Computed values

formula; space group; case; functional; remark; result
Li3LaBi2; P-3m1, no. 164; biaxially strained by +2% in the (0001) plane; PBE+D3(BJ); -; "energy relative to the unstrained structure 5.378 meV/atom; average in-plane stress (tensile positive) 1.748 GPa"
MgZnO2; P4/mmm, no. 123; -; SevenNet-l3i5+D3(BJ) (machine-learned potential); -; atomic volume 9.7 Å³ per atom
Cs2AuAsI6; P4/mmm, no. 123; P4/mmm chemical order, 33% hetero-pairs; PET-MAD-S 1.6 (machine-learned potential); -; atomic volume 40.0 Å³ per atom
LiScZr2O6; C2/m, no. 12; -; PBEsol; -; atomic volume 14.4 Å³ per atom
Ag3AlO3; R32, no. 155; -; SevenNet-0 (machine-learned potential); -; atomic volume 15.2 Å³ per atom
CeLaOs4; F-43m, no. 216; -; r2SCAN+rVV10; doubtful: it includes the strain energy of another functional's geometry; E_f -0.15 eV atom⁻¹
ScInAl2N4; Pm, no. 6; constrained to the ScGaAl2N4 lattice; PBEsol; -; "mean distance to the closest neighbouring atom 1.895 Å; mean bond length between the In site and its 4 nearest neighbours 2.054 Å"
H3Cu2O3Cl; R-3m, no. 166; -; LDA; -; density of states N(E) averaged over approximately E_F ± 0.4 eV 0.425 states/eV per atom